First-principles data

At the Boltzmann equation in r2SCAN level, monoclinic Ag3Pd6Te (C2/m) (temperature: 300) shows an average phonon linewidth-to-frequency ratio at room temperature from the Boltzmann transport equation with r2SCAN of 7.03 % and a wave-like tunneling fraction of the lattice thermal conductivity at room temperature from the Boltzmann transport equation with r2SCAN of 33.57 %.